InGaZnO4:As (R3m, 11.1% substitution on the Zn site, [As] = 1.4×10²¹ cm⁻³), crystal with Ga and Zn in separate layers, periodic array of neutral dopants, at the undoped r2SCAN lattice, site symmetry 1, no spin-orbit coupling
functional: HSE06 on r2SCAN geometries
remark: this method missed its lab check; another form is close in energy, and other methods may prefer it
optical effective mass along c (undoped host with as many electrons in rigid bands): 0.534 m_e
optical effective mass perpendicular to c (undoped host with as many electrons in rigid bands): 0.424 m_e

InAlP2:Cd (P-4m2, [Cd] = 6.8×10²⁰ cm⁻³, 6.25% of Al sites), ordered alloy, periodic array of neutral dopants, at the undoped r2SCAN lattice, no spin-orbit coupling
functional: DFT (r2SCAN)
remark: the same calculation in HSE06 missed its lab check
optical effective mass along c (undoped host with as many holes in rigid bands): 0.747 m_e
optical effective mass perpendicular to c (undoped host with as many holes in rigid bands): 0.625 m_e

InGaZnO4 (R3m) with [Nb_Ga] = 4.9×10²⁰ cm⁻³ (4% of all Ga sites), crystal with Ga and Zn in separate layers, periodic array of neutral dopants, at the undoped r2SCAN lattice, site symmetry m, no spin-orbit coupling
functional: LAK on r2SCAN geometries
remark: the same calculation in HSE06 missed its lab check
optical effective mass along c (undoped host with as many electrons in rigid bands): 0.426 m_e
optical effective mass perpendicular to c (undoped host with as many electrons in rigid bands): 0.412 m_e

Si3Ge (P-4m2) with Bi on 0.521% of the Si sites (1.9×10²⁰ cm⁻³), ordered alloy, periodic array of neutral dopants, site beside 2 Si and 2 Ge, at the undoped r2SCAN lattice, site symmetry mm2, no spin-orbit coupling
functional: DFT (r2SCAN)
remark: the same calculation in HSE06 missed its lab check; another form is close in energy, and other methods may prefer it
optical effective mass along c (undoped host with as many electrons in rigid bands): 0.311 m_e
optical effective mass perpendicular to c (undoped host with as many electrons in rigid bands): 0.581 m_e